Simulation summary

According to MACE-MPA-0 (machine-learned potential), BeZnSi2As4 (space group I-42m) has a formation energy of -0.19 eV per atom.
At the DFT (PBEsol) level, ZrIrSi (space group Pnma) shows a density of states within about 0.4 eV of the Fermi level of 0.531 states/eV per atom and an energy relative to the P-62m structure of -38.00 meV/atom.
At the r2SCAN+D3(BJ) level, C2H6Cl2SO (space group P21, #4) (under 6 GPa pressure) shows a lowest optical phonon at the zone centre (negative if imaginary) of 64.14 cm⁻¹.
According to DFT (PBEsol), CsGeO6Cl (space group P312, #149) (+1.6% strain along the [11-20] axis, no transverse cell relaxation) has an electron effective mass of 0.70 electron masses.
At the MACE-MPA-0 (machine-learned potential) level, Hf3NbMn4 (space group Pmmm, #47) shows a shear modulus (Hill average) of 81.96 GPa, a Young's modulus (Hill average) of 208.5 GPa, a Poisson's ratio (Hill average) of 0.272, a longitudinal speed of sound in a polycrystal of 4.798 km/s, a transverse speed of sound in a polycrystal of 2.686 km/s and an elastic Debye temperature of 357.0 K.
At the DFT (PBEsol) level, TiPt2Al4 (space group R-3m, #166) (-1.5% equibiaxial strain in (11-20)) shows a magnetic moment of 0.09 μB per atom.
At the DFT-LDA level, A15 Cr3Rh (space group Pm-3n) (+1% biaxial strain in the (001) plane, other dimensions held) shows a density of states within about 0.2 eV of the Fermi level of 1.683 states/eV per atom.
At the r2SCAN meta-GGA level, Mg3Cu2Cd2P4 (space group P-3m1, #164) shows a formation energy of -0.36 eV per atom.
According to mTASK, In2MoO6 (space group I-42m, #121) has a theoretical smallest direct gap of 3.884 eV.
When Sr2Nb2O7 (Cmc21) is measured, the band gap is 3.9 eV (layered perovskite). At the DFT (PBEsol) level, layered perovskite Sr2Nb2O7 (space group Cmc21, #36) shows a theoretical smallest direct gap of 2.762 eV.
At the DFT (PBEsol) level, TiCo (space group Pm-3m, #221) (-3.6% strain along the [111] axis, no transverse cell relaxation) shows a mean distance to the nearest neighbour of 2.451 Å, a shortest distance from Ti to its first shell of neighbours of 2.451 Å and a longest distance from Ti to its first shell of neighbours of 2.532 Å.
At the PET-OMat-S (machine-learned potential) level, Co4ZnGaN2 (space group P-6m2, #187) shows a shear modulus (Hill average) of 66.58 GPa, a Young's modulus (Hill average) of 178.4 GPa, an elastic constant C11 of 252.9 GPa, an elastic constant C12 of 130.0 GPa, an elastic constant C13 of 151.7 GPa and an elastic constant C33 of 315.1 GPa.
At the r2SCAN meta-GGA level, NbAlCo (space group P63/mmc, #194) (in the NbRuCo lattice) shows a magnetic moment of 0.00 μB per atom.
According to r2SCAN+D3(BJ), α-tetrathiafulvalene (C6H4S4) (under 6 GPa pressure) has a longest distance from C to its first shell of neighbours of 1.344 Å and a change in volume of -19.54 %.
At the r2SCAN meta-GGA level, In6PBi2Sb3 (space group Cm, #8) (uniaxial strain ε = +2% along [001]) shows a lattice constant a of 23.99 Å, a lattice constant b of 4.573 Å, a lattice constant c of 8.124 Å, a density of 5.970 g/cm³, a mean distance to the nearest neighbour of 2.768 Å and a shortest distance from Sb to its first shell of neighbours of 2.811 Å.
At the DFT (PBEsol) level, Al2S3 (space group Pna21, #33) shows a volume of 18.0 Å³ per atom.
According to LAK, Pt2Si3 (space group P63/mmc, #194) has a density of states within about 0.2 eV of the Fermi level of 0.242 states/eV per atom.
According to v2-sregTM, ScIr2Cd (space group Fm-3m, #225) has a density of states within about 0.2 eV of the Fermi level of 0.488 states/eV per atom and a mean Fermi velocity of 6.500 10⁵ m/s.
According to DFT (PBEsol), SrSn2Te3 (space group Immm) (remark: doubtful) has a mean electronic relative permittivity of 22.26 and a long-wavelength refractive index (mean over directions) of 4.718.
At the DFT (PBEsol) level, Ga7AlAs2Sb6 (space group Pm) (+1.6% biaxial strain in the (001) plane) shows a theoretical band gap of 0.00 eV.
According to r2SCAN+rVV10, Ru2Sn3Pb (space group Fmm2) has a formation energy of -0.04 eV per atom.
According to SG4, Hf3Sn (space group Pm-3n, #223) has a volume of 21.1 Å³ per atom.
According to HSE06 hybrid DFT, Tl3AgH4 (space group Imm2, #44) has a volume of 18.4 Å³ per atom.
According to DFT (PBEsol), Au8Li (space group I4/mmm, #139) (in the Pt8Li lattice) has a density of states within about 0.2 eV of the Fermi level of 0.237 states/eV per atom, a shear modulus (Hill average) of 53.78 GPa, a Young's modulus (Hill average) of 152.2 GPa, an elastic constant C11 of 411.3 GPa, an elastic constant C12 of 215.4 GPa and an elastic constant C13 of 274.3 GPa.
At the HSE06 hybrid DFT level, MgHgTe2 (space group Pmn21, #31) (uniaxial strain ε = +0.75% along [010]) shows an electron effective mass of 0.11 electron masses.
In the lab, unstrained SnO2 (tetragonal, P42/mnm) shows a band gap of 3.6 eV. At the HSE06 hybrid DFT level, pyrite-type SnO2 ([110], [001] shear strain component = +2.25%) shows a theoretical smallest direct gap of 2.695 eV, an energy relative to the unstrained cell of 2.188 meV/atom and a shear stress of 2.814 GPa.
At the DFT (PBEsol) level, Fe3CoN4 (space group P-43m, #215) ((001) biaxial strain, ε∥ = +1.5%, ε⊥ = 0) shows a density of states within about 0.2 eV of the Fermi level of 0.561 states/eV per atom, an energy relative to the unstrained cell of 7.760 meV/atom and a mean in-plane stress, positive in tension of 8.850 GPa.
According to vdW-DF-cx, YFe2Ge2 (space group I4/mmm, #139) (remark: doubtful: it relaxed to a cell whose proportions differ from the given one's by over 8%) has a volume of 15.7 Å³ per atom.
According to HISS+SOC, Si6H12N3OP (space group R3m) has a theoretical band gap of 4.43 eV.
According to DFT (PBEsol), MnFe5Al4 (space group P4/mmm, #123) (remark: doubtful; without LO-TO splitting) has a highest zone-center phonon of 366 cm⁻¹.
According to PBE+U, BiSbCrO5 (space group P-1, #2) has a lattice constant a of 5.297 Å, a lattice constant b of 6.689 Å and a lattice constant c of 7.665 Å.
At the optB86b-vdW level, WCo2Cu (space group I4/mmm) shows a density of states within about 0.2 eV of the Fermi level of 0.553 states/eV per atom and a mean Fermi velocity of 3.906 10⁵ m/s.